First-principles data

Within HSE06 (relaxed in HSE06) + transition-state theory with r²SCAN prefactors, an interstitially incorporated N₂ molecule in amorphous indium-zinc oxide (In:Zn molar ratio of 1:5) (mean over sites beside voids) (remark: a learned potential made the glass; not checked against measurements; a lower hop is often missed; one hop doesn't show how mobile it is) is found to have a log10 of the lowest-barrier hop's rate per second (charge 0, N2 moves to another place, at 100 °C) of -7.8, a log10 of the lowest-barrier hop's rate per second (charge 0, N2 moves to another place, at 250 °C) of -1.8 and a log10 of the lowest-barrier hop's rate per second (charge 0, N2 moves to another place, at 400 °C) of 1.5. a single Cr adatom on Ag(111) was studied in PBEsol (remark: the same calculation in r2SCAN+rVV10 missed its lab check on metal adatoms), where its adsorption energy from the free atom (negative if bound) equals -2.131 eV. gaseous Sn(allyl)Me3 (name: (allyl)trimethyltin) was studied in G0W0@ωB97X-D3(BJ)//ωB97X-D3(BJ), where its binding energy of occupied level 1 (counted from the highest, with levels of like energy grouped) equals 8.7 eV. KTaO3 (Pm-3m) (cubic perovskite structure, in tension along [111], other stresses relaxed) was studied in RPBE (remark: past the first instability in r2SCAN), where its true tensile stress (at 1% tensile strain) equals 2.44 GPa, its true tensile stress (at 2.5% tensile strain) equals 6.02 GPa, its true tensile stress (at 5% tensile strain) equals 11.8 GPa, its true tensile stress (at 7.5% tensile strain) equals 17.3 GPa, its true tensile stress (at 10% tensile strain) equals 22.6 GPa and its true tensile stress (at 12.5% tensile strain) equals 27.6 GPa. Within LAK on r²SCAN geometries, an O atom (neighbours Ga at 1.86 Å (which has 4 O), Ga at 1.95 Å (6 O), In at 2.09 Å (6 O); 2.39 Å from the defect) at interstitial H (charge -1; as H on metal; nearest metals Ga at 1.5 Å, In at 2.0 Å, In at 2.8 Å, Ga at 3.1 Å and In at 3.5 Å) in amorphous In-Ga oxide (In:Ga = 1:1) (remark: such values missed their lab check; a learned potential made the glass; usually not the lowest form at this charge) is found to have a quadrupole coupling C_Q of ¹⁷O of 5.21 MHz and a field-gradient asymmetry η of 0.22. Within r²SCAN+rVV10, one N2 molecule in amorphous MgAl2O4 (at one cell's bottleneck, in a ring of 3 Al, 2 Mg and 5 O atoms, centred 1.63 Å from the nearest atom of the undisturbed glass, closest contact N to O 2.28 Å) (remark: a learned potential made the glass; bonds of the glass change; a lower path may be missing) is found to have a length of the hop over the barrier of 2.8 Å, a largest net move of an atom of the glass in the hop over the barrier of 2.4 Å, a barrier of that single hop from its shallower side (at coarser settings) of 0.26 eV and a barrier of that single hop from its deeper side (at coarser settings) of 2.46 eV. An ordered monolayer of the thiol C6H6S (R-SH → RS* + H*, R = phenyl, H* on a surface anion) on bare tetragonal SrTiO3(001), SrO-ended was studied in rev-vdW-DF2 (remark: not checked against measurements; a small difference, which magnifies errors), where its reaction energy per added molecule (on going from 2.20 to 3.30 per nm², negative if favourable) equals -0.9 eV. Within r²SCAN+rVV10//rev-vdW-DF2, CH₃OH on Ru(0001) + 1.9 chd/nm² precoverage (1.59 nm² cell, chd: 1,3-cyclohexadiene) (remark: the same calculation in rev-vdW-DF2 missed its lab check on clean surfaces) is found to have an adsorption energy (negative if bound) of -0.71 eV.